formula	symmetry	case	theory	remark	result
ordered Ga0.6In0.4P0.8Sb0.2	Cm	-	PBEsol	-	minimum optical phonon frequency ω_min at the Γ point (imaginary modes negative) 50.49 cm^-1
CsSbBr6	R-3	on the lattice of CsSbCl6	r2SCAN	-	minimum optical phonon frequency ω_min at the Γ point (imaginary modes negative) 53.71 cm^-1
Pb3Sn3Se2Te4	C2/m	+3% biaxial strain in the (010) plane, other dimensions held	PBEsol	doubtful: differences from other cells or methods may come from unequal k-meshes, smearings or other settings	minimum optical phonon frequency ω_min at the Γ point (imaginary modes negative) -44.45 cm^-1
Ni2AuGa	P4/mmm	+2.4% biaxial strain in the (001) plane	HSE12s	-	minimum optical phonon frequency ω_min at the Γ point (imaginary modes negative) 90.34 cm^-1
Cd2Zn2S3Te	R3m	-3% biaxial strain in the (0001) plane, other dimensions held	r2SCAN	-	minimum optical phonon frequency ω_min at the Γ point (imaginary modes negative) 13.28 cm^-1
CsH2I	Pmmn	-	optB88-vdW	-	minimum optical phonon frequency ω_min at the Γ point (imaginary modes negative) -196.8 cm^-1
ScLuB2O6	R-3	-0.5% uniaxial strain along [0001]	PBEsol	-	minimum optical phonon frequency ω_min at the Γ point (imaginary modes negative) 124.1 cm^-1
Cu2CaSiS4	I-42m	-	PBEsol	-	minimum optical phonon frequency ω_min at the Γ point (imaginary modes negative) 57.30 cm^-1; mean high-frequency relative permittivity 7.069; mean long-wavelength refractive index 2.659; refractive index difference ne − no -0.103
PtSrGe3	I4mm	+3.6% uniaxial strain along [001]	BEEF-vdW	-	minimum optical phonon frequency ω_min at the Γ point (imaginary modes negative) 79.35 cm^-1
Ru3CN2	Amm2	-	PBEsol	-	minimum optical phonon frequency ω_min at the Γ point (imaginary modes negative) -141.6 cm^-1
Pb2ZnSe3	Cc	on the lattice of Cd2ZnSe3	r2SCAN	-	minimum optical phonon frequency ω_min at the Γ point (imaginary modes negative) 29.66 cm^-1
Sn2HgPb2S5	R-3m	-	LDA	-	minimum optical phonon frequency ω_min at the Γ point (imaginary modes negative) 38.06 cm^-1
Hg2LiBSe4	I-4	-	MACE-MPA-0 (machine-learned potential)	-	minimum optical phonon frequency ω_min at the Γ point (imaginary modes negative) 32.60 cm^-1
CuEuSF	P4/nmm	-	HSE12s	-	minimum optical phonon frequency ω_min at the Γ point (imaginary modes negative) 66.53 cm^-1
Na2In2OSe3	C2	on the lattice of Na2Ga2OSe3	r²SCAN+D4	-	minimum optical phonon frequency ω_min at the Γ point (imaginary modes negative) 59.68 cm^-1; mean high-frequency relative permittivity 5.106; mean long-wavelength refractive index 2.260
BaAsH	P21/m	-	HSE06	-	minimum optical phonon frequency ω_min at the Γ point (imaginary modes negative) 51.58 cm^-1
Ga2MoNaF6	Fm-3m	-	SevenNet-0 (machine-learned potential)	-	minimum optical phonon frequency ω_min at the Γ point (imaginary modes negative) -106.0 cm^-1
SrCaLaTaO6	Cm	-	r2SCAN	-	minimum optical phonon frequency ω_min at the Γ point (imaginary modes negative) 13.84 cm^-1
NaIrS2	P-3m1	-	PET-OMAD-S (machine-learned potential)	-	minimum optical phonon frequency ω_min at the Γ point (imaginary modes negative) 115.2 cm^-1
CdB2O4	Cccm	-	r2SCAN	-	minimum optical phonon frequency ω_min at the Γ point (imaginary modes negative) 47.62 cm^-1; mean high-frequency relative permittivity 3.255; mean long-wavelength refractive index 1.804
Ir2CaSiGe	I4mm	+2% biaxial strain in the (100) plane, other dimensions held	HSE06	-	minimum optical phonon frequency ω_min at the Γ point (imaginary modes negative) 121.2 cm^-1
InRhRuHf	F-43m	-	SevenNet-0 (machine-learned potential)	-	minimum optical phonon frequency ω_min at the Γ point (imaginary modes negative) 77.21 cm^-1
FrK3Br4	Cmmm	-	HSE06	-	minimum optical phonon frequency ω_min at the Γ point (imaginary modes negative) 32.47 cm^-1
NbAg3SeTe3	R3m	-	PET-OMAD-S (machine-learned potential)	-	minimum optical phonon frequency ω_min at the Γ point (imaginary modes negative) 36.97 cm^-1